Calculated properties

According to DD-RSH-CAM with spin-orbit coupling, tetragonal Ag$_{2}$KPS$_{4}$ in I$\bar{4}$2m, tetragonal has a calculated DD-RSH-CAM direct–fundamental gap difference E$_{g}$,dir − E$_{g}$ of 0.38 eV.
At the HSE level, orthorhombic F$_{6}$MgPb$_{2}$ in Aea2, orthorhombic shows a net spin moment of 0.00 μB per atom.
According to r2SCAN+U, orthorhombic F$_{5}$KMnNiO in Imm2, orthorhombic has a volume per atom of 12.8 Å³/atom.
According to HSE, trigonal ordered Rb$_{1.5}$Na$_{0.5}$MoO$_{4}$ in P$\bar{3}$m1, trigonal has a volume per atom of 18.9 Å³/atom.
At the r²SCAN level, FeNiPdPt in Pmmm shows a volume per atom of 13.4 Å³/atom.
At the r²SCAN level, filled skutterudite As$_{12}$Fe$_{4}$La shows a crystallographic density D$_{x}$ of 7.31 g/cc, an energy above the convex hull of competing phases of -19 meV per atom, a cohesive energy (E$_{coh}$) of 3.69 eV/atom and a density of states at the Fermi level of 0.41 per eV per atom.
At the r²SCAN level, tetragonal BaIr in P4/mmm, tetragonal shows a formation enthalpy of 0.37 eV/atom.
According to GGA-PBEsol, tetragonal CsRbSe in P4/nmm, tetragonal has a Debye average elastic wave velocity (v$_{m}$) of 1.45 km s⁻¹, a max. P-wave velocity V$_{P}$ over all directions of 2.60 km s⁻¹, a lowest elastic wave velocity along any direction of 1.20 km s⁻¹, a Z$_{ac}$ (polycrystalline) of 9.2 MRayl and an amorphous limit of the lattice thermal conductivity at 300 K from the Cahill model of 0.22 W/(m·K).
According to r2SCAN+U, rhombohedral F$_{6}$MgNi in R$\bar{3}$, rhombohedral has a net spin moment of 0.00 μB per atom.
According to r²SCAN, TiTc3Ir3B3 in P63mc has a calculated band-gap energy of 0.00 eV.
At the r2SCAN+D4 level, C6S8 in P-1 shows a formation enthalpy of 0.35 eV/atom.
At the r²SCAN level, monoclinic P$_{3}$RuSi$_{3}$ in Cm, monoclinic shows a crystallographic density D$_{x}$ of 3.99 g/cc, an energy above the convex hull of competing phases of 116 meV per atom, a cohesive energy (E$_{coh}$) of 4.68 eV/atom and a density of states at the Fermi level of 0.57 per eV per atom.
According to r2SCAN+rVV10, rhombohedral rubidium niobate (RbNbO$_{3}$) in R3m, rhombohedral has a calculated direct band gap of 3.72 eV.
According to r²SCAN, cubic ordered Rh$_{4}$Hg$_{1.5}$Zn$_{1.5}$Sn in Pm$\bar{3}$m, cubic has a net spin moment of 0.00 μB per atom.
At the r²SCAN level, hexagonal Fe$_{4}$KO$_{7}$Rb in P6$_{3}$mc, hexagonal shows a crystallographic density D$_{x}$ of 3.88 g/cc, an energy above the convex hull of competing phases of 52 meV per atom and a cohesive energy (E$_{coh}$) of 4.79 eV/atom.
According to r2SCANh, monoclinic Be$_{2}$N$_{2}$Zn in C2/m, monoclinic has a formation enthalpy of -0.77 eV/atom.
According to r²SCAN, monoclinic Br$_{2}$C$_{2}$N$_{2}$S in P2$_{1}$/m, monoclinic has a crystallographic density D$_{x}$ of 2.48 g/cc, an energy above the convex hull of competing phases of 288 meV per atom and a cohesive energy (E$_{coh}$) of 4.09 eV/atom.
At the r2SCAN+rVV10 level, orthorhombic Ca$_{3}$Ge$_{2}$Mn$_{3}$Sn in Cmme, orthorhombic shows a crystallographic density D$_{x}$ of 4.53 g/cc, an energy above the convex hull of competing phases of 10 meV per atom and a cohesive energy (E$_{coh}$) of 3.77 eV/atom.
According to r2SCAN+D4, S5O8Cl6 in C2 has a net spin moment of 0.00 μB per atom.
At the r²SCAN level, trigonal B$_{2}$K$_{3}$Nb$_{3}$O$_{12}$ in P31m, trigonal shows a crystallographic density D$_{x}$ of 3.82 g/cc, an energy above the convex hull of competing phases of -10 meV per atom and a cohesive energy (E$_{coh}$) of 6.16 eV/atom.
According to G₀W₀@r2SCAN, triclinic LiNaO$_{7}$S$_{2}$ in P1, triclinic has a calculated min. direct gap (G0W0, incl. SOC) of 9.66 eV and a calculated ΔE$_{g}$ (direct minus fundamental, SOC-corrected G0W0) of 0.09 eV.
At the r2SCAN+U+rVV10 level, rhombohedral Gd$_{2}$MgMnO$_{6}$ in R$\bar{3}$, rhombohedral shows a crystallographic density D$_{x}$ of 7.45 g/cc and an energy above the convex hull of competing phases of 30 meV per atom.
At the r²SCAN level, tetragonal CaOsSn$_{4}$ in I4/mcm, tetragonal shows a volume per atom of 24.2 Å³/atom.
At the AFQMC on cohesion (with the RPA's size correction) level, Cs2NaCuH6 in I4/mmm shows an atomisation energy per atom calculated with AFQMC of 2.07 eV/atom and a proportion of the cohesion energy arising from correlation effects of 40 %.